DFT results

[r2SCAN+rVV10//rev-vdW-DF2] PO* + * → O* + P* on Mo(110), with * a surface site (remark: the same calculation in rev-vdW-DF2 missed its lab check): activation barrier relative to the adsorbed reactant = 0.17 eV
[RPBE//rev-vdW-DF2] reaction Ru(CH2CHCHCH2)(PhEt)* → Ru(PhEt)* + CH2CHCHCH2* on Ru(0001) precovered with 7.5 NH per nm², 1.59 nm² cell, PhEt: ethylbenzene (remark: a lower path may have been missed; only an estimate, as no saddle converged; the reactant is unbound in this method, so this means little): activation barrier relative to the adsorbed reactant = 0.85 eV